Calculated properties

[rVV10] C5H5ClIN (P2_1/m), -1.5% strain applied along the [001] axis (remark: doubtful): directional harmonic mean hole mass ⟨1/mh*⟩⁻¹ = 2.919 m_e
[DFT (PBEsol)] SrSiV2O8 (P-3m1) (remark: doubtful: the cell's symmetry or starting geometry may have kept it from a lower structure): directional harmonic mean hole mass ⟨1/mh*⟩⁻¹ = 1.780 m_e
[DFT (r2SCAN)] Ge3S4Se2, sheet, on the lattice of Sn3S4Se2: directional harmonic mean hole mass ⟨1/mh*⟩⁻¹ = 0.395 m_e
[r2SCAN+D3(BJ)] C4H12I4N2 (P-1): directional harmonic mean hole mass ⟨1/mh*⟩⁻¹ = 1.363 m_e
[HLE17] LuOBr (Pmmn), with the lattice vectors of ScOBr (remark: doubtful): directional harmonic mean hole mass ⟨1/mh*⟩⁻¹ = 1.871 m_e
[MGGAC] Na2CN2 (C2/m): directional harmonic mean hole mass ⟨1/mh*⟩⁻¹ = 2.428 m_e
[mBEEF] KInS2 (C2): directional harmonic mean hole mass ⟨1/mh*⟩⁻¹ = 1.017 m_e
[DFT (r2SCAN)] HP3-SiS2, at 1.5 gigapascals: directional harmonic mean hole mass ⟨1/mh*⟩⁻¹ = 1.043 m_e
[optB88-vdW] C20H17ClN2O4 (P1), at 8 gigapascals: directional harmonic mean hole mass ⟨1/mh*⟩⁻¹ = 2.208 m_e
[r2SCAN+D3(BJ)-ATM] Li10Zn4O9 (P4_2/nmc), +1.5% (001) biaxial strain, out-of-plane dimension fixed: directional harmonic mean hole mass ⟨1/mh*⟩⁻¹ = 1.879 m_e, strain energy per atom = 3.265 meV atom⁻¹, average in-plane stress (σxx + σyy)/2 (tensile > 0) = 3.641 GPa
[r2SCAN+D4] C3H5N3O8 (Cmc2_1), at 4 gigapascals (remark: doubtful): directional harmonic mean hole mass ⟨1/mh*⟩⁻¹ = 4.301 m_e
[DFT (PBEsol)] Sr4BaS5 (I4/mmm): directional harmonic mean hole mass ⟨1/mh*⟩⁻¹ = 0.511 m_e, arithmetic mean of the Voigt and Reuss shear moduli = 32.00 GPa, VRH Young's modulus = 79.50 GPa, elastic modulus C11 = 91.37 GPa, elastic modulus C12 = 44.41 GPa